DFT results

ScAu₂In (Fm3̄m) was studied in r2SCAN, where its mean vibrational wavenumber of the Sc sublattice equals 183 cm-1, its mean vibrational wavenumber of the Au sublattice equals 60 cm-1 and its mean vibrational wavenumber of the In sublattice equals 110 cm-1.